Computed values

| Formula | Space group | System | Functional | DOS near EF (about ±0.2 eV) [states/eV per atom] |
|---|---|---|---|---|
| Ni5SiAs | P4/mmm | +1% uniaxial strain along [001], other dimensions held | SCAN+rVV10 | 0.513 |